Simulation summary

DFT (r2SCAN) run on Cu4Au3 (Immm) finished: D(EF) = 0.28 per eV per atom
DFT (r2SCAN) run on K3Al2(PO4)3 (#33) finished: bulk modulus B = 34 GPa
DFT (r2SCAN) run on Pt4Cu4Au5 (#87) finished: Im ε_inter at ħω = 0.5 eV = 105, Im ε_inter at ħω = 0.75 eV = 72, Im ε_inter at ħω = 1 eV = 45, Im ε_inter at ħω = 1.25 eV = 34, Im ε_inter at ħω = 1.5 eV = 28, Im ε_inter at ħω = 2 eV = 18
DFT (r2SCAN) run on V3Co4Ga (#123) finished: plasma frequency = 1.91 eV, rms Fermi velocity ⟨v_F²⟩^(1/2) = 1.95 ×10⁵ m/s, product of resistivity and mean free path = 27.9 ×10⁻¹⁶ Ω m², minimum plasma frequency = 1.58 eV, ωp,max = 2.06 eV, ρλ product along the best axis = 24.6 ×10⁻¹⁶ Ω m²